With HSE06 hybrid DFT, we obtain for the (110) surface of K2NaCrH6 [Fm-3m] (5.7 Å film) an ionization energy of 5.61 eV.

With DFT (PBEsol), we obtain for the (100) facet of VCs₃O₂S₂ [Imm2] (16.3 Å slab) an ionization energy of 4.05 eV.

Calculations on the (100) facet of SrTe₂ [I4/mcm] (3.5 Å slab) with r2SCAN+SOC yield an ionization energy of 4.56 eV.

Calculations on the (100) facet of ordered Na₀.₈Li₀.₂I [Immm] (8.9 Å slab) with HSE06 hybrid DFT yield an ionization energy of 6.39 eV.

Calculations on an isolated sheet of Tl₂SrO₂ [R-3m] (1L) with r2SCAN+D3(BJ) yield an ionization energy of 5.34 eV.

Calculations on the (100) facet of ordered In₀.₅Al₀.₅S [I4/mcm] (7.8 Å slab) with r2SCAN meta-GGA yield an ionization energy of 5.16 eV.

Calculations on a sheet of Hf2Sn2PtSe10 [Cm] (2 layers) with rVV10 yield an ionization energy of 5.80 eV.

Calculations on the (11-20) facet of SnCdAsSb [R3m] (8.9 Å slab) with r2SCAN+SOC yield an ionization energy of 4.93 eV.

Calculations on an isolated sheet of CuF₃ with HSE06 hybrid DFT yield an ionization energy of 11.72 eV.

With HISS, we obtain for the (11-20) surface of CsIF6 [R-3] (12.2 Å film) an ionization energy of 8.86 eV.

With r2SCAN+rVV10, we obtain for the (100) surface of Ta2AlO6 [P42/mnm] (9.3 Å film) an ionization energy of 4.96 eV.

With HSE06 hybrid DFT, we obtain for the (11-20) facet of KGeVCl₆ [P312] (6.5 Å slab) an ionization energy of 7.19 eV.